DFT results

Within PBE, Cl substituting for Se in BaCu2Se2 (space group I4/mmm) (1 in 10) is found to have a ΔE_sub of 0.25 eV.
rhombohedral ordered GaP₀.₂As₀.₈ (112̄0) (space group R3m) (7.9 Å film) was studied in revTPSS, where its electron affinity (EA) equals 4.05 eV.
A neutral nitrogen vacancy defect (site 3 of 6) in monoclinic InAl₂N₃ (space group Cm) (36-atom cell, from the pure elements) was studied in WC (remark: doubtful: it includes the strain energy of another functional's geometry), where its E_form equals 4.42 eV.
Within PBE, orthorhombic MgZn₂Se₃ (0 1 0) (space group Imm2) (12.2 Å film) is found to have a VBM depth below vacuum of 6.04 eV.
Within PBE, the (100) surface of LaIrGe3 (space group I4mm) (11.2 Å film) is found to have a density of states within about 0.2 eV of the Fermi energy of 0.374 states/eV per atom.
Within r²SCAN+SOC, a neutral niobium-on-vanadium antisite defect in orthorhombic Nb₂V₂CN₃ (space group Imm2) (32-atom cell, from the pure elements) (remark: doubtful: it includes the strain energy of another functional's geometry) is found to have an E_form of 0.06 eV.
A sheet of alpha-MoO3 (space group Pnma) (1 layer) was studied in LDA, where its electron affinity (EA) equals 7.17 eV. Experiment gives MoO3 (Pnma) an electron affinity of 6.4 eV.
NaCl-type cesium iodide (0 0 1) (11.4 Å film) was studied in HSE06, where its electron affinity (EA) equals 1.25 eV. In experiments on CsI (Pm-3m), the electron affinity is 0.1 eV.
Within PBE, monoclinic LiYO₂ (0 1 0) (9.1 Å film) (remark: doubtful: it includes the strain energy of another functional's geometry) is found to have a surface energy σ of 1.35 J/m2.
Within PBE, L12 Ni₃Fe (1 1 1) (space group Pm3̄m) (4.1 Å film) is found to have a largest single-site spin moment (m_max) of 2.906 Bohr magnetons.
A neutral Se vacancy (site 3 of 5) in Pb5Sn3Se8 (space group P2/m) (32-atom cell, from the pure elements) was studied in PET-OMat-S (machine-learned potential), where its E_form equals 2.09 eV.
Within PBE, a neutral aluminum-on-phosphorus antisite defect (next to 2 Al, 1 Ga and 1 In) in monoclinic InGaAlP₃ (space group Cm) (36-atom cell, from the pure elements) is found to have an E_form of 3.52 eV.
tetragonal MoPO₅ (space group P4/n) was studied in r2SCAN, where its calculated max. energy gap near E_F equals 1.866 eV and its calculated energy gap between occupied and unoccupied states equals 1.153 eV.
trigonal ordered CuIn₀.₅Ga₀.₅O₂ (space group P3̄m1) was studied in PBE (remark: doubtful), where its mean high-frequency relative permittivity equals 5.638.
A neutral Ge-on-Si antisite in SiGe (space group Pmma) (32-atom cell, Ge-rich) was studied in SevenNet-l3i5 (machine-learned potential), where its E_form equals 0.01 eV.
orthorhombic ordered Si₀.₇₅Ge₀.₂₅ (0 1 0) (space group Imm2) (12.9 Å film, hydrogen-capped) was studied in LDA (remark: doubtful: it includes the strain energy of another functional's geometry), where its surface energy γ relative to the bulk crystal and gas-phase H₂ equals 0.097 J/m2.
Within PBE, the (10-10) surface of wurtzite MgO (space group P63mc) (11.5 Å film) is found to have a mean nearest-neighbour (NN) spacing of 1.945 Å, a height difference between the highest and lowest nuclei in the film of 9.410 Å and a smallest interatomic separation of 1.890 Å.
Within PBEsol, the (010) surface of IrNiGeSi (space group Pmc21) (17.8 Å film) is found to have a surface energy σ of 2.73 J/m2.
Within PBEsol, a neutral indium vacancy defect in a sheet of ordered In₀.₅Ga₀.₅Se₀.₅Te₀.₅ (36-atom cell, from the pure elements) is found to have an E_form of 2.00 eV.
Within PBE, tetragonal sodium ozonide (space group I4/mcm) (remark: doubtful) is found to have a density of states within about 0.4 eV of the Fermi energy of 0.555 states/eV per atom.
Within PBE+D4, tetragonal InGa₂AsP₂ (space group P4mm) (remark: doubtful: it includes the strain energy of another functional's geometry) is found to have a formation energy referenced to the P4mm phases of In₃AsP₂ and Ga₃AsP₂ of 26.71 meV/atom.
tetragonal CeCu₂SiGe (1 0 0) (space group I4mm) (4.1 Å film) was studied in PBEsol (remark: doubtful), where its density of states within about 0.2 eV of the Fermi energy equals 1.638 states/eV per atom and its largest single-site spin moment (m_max) equals 0.782 Bohr magnetons.
Within PET-OMat-S (machine-learned potential), orthorhombic ZrNiSi₂ (space group Pmn2₁) is found to have a formation energy per atom of -0.63 eV/atom.
Within PBEsol, hcp magnesium (0001) (15.5 Å film) is found to have a mean nearest-neighbour (NN) spacing of 3.167 Å, a height difference between the highest and lowest nuclei in the film of 12.95 Å and a smallest interatomic separation of 3.162 Å.
Within PBE, cubic SrMg (1 1 0) (space group Pm3̄m) (14.8 Å film) is found to have a vacuum work function of 2.81 eV.
Within PBE, orthorhombic Cu₃Zn (1 1 0) (space group Pmmm) (4.2 Å film) is found to have a vacuum work function of 4.59 eV.
Within PBEsol, the (110) surface of CaCl2 (space group Fm-3m) (9.4 Å film) is found to have a calculated E_g (direct) of 4.608 eV. Experimentally, bulk CaCl2 (Pnnm) has a band gap of 10.5 eV (single crystal, XPS and quantum yield).
Within PBE, L12 Pt₃Zn is found to have a density of states within about 0.2 eV of the Fermi energy of 0.898 states/eV per atom and a ⟨v_F⟩ of 4.076 10⁵ m/s.
FePt2Ni (space group Pmmm) was studied in PBE, where its net spin moment equals 1.02 μB per atom.
A 2D slab of monoclinic ZrSnS₄ (space group P2/m) (1 layer) was studied in r2SCAN, where its electron affinity (EA) equals 6.27 eV.
Within PBEsol, orthorhombic Ni₂CuSn (1 0 0) (space group Ama2) (6.4 Å film) is found to have a mean nearest-neighbour (NN) spacing of 2.538 Å, a height difference between the highest and lowest nuclei in the film of 4.620 Å and a smallest interatomic separation of 2.488 Å.
CsGaS₂-mC16 (space group C2/c) was studied in LDA, where its calculated max. energy gap near E_F equals 2.602 eV and its calculated energy gap between occupied and unoccupied states equals 2.602 eV.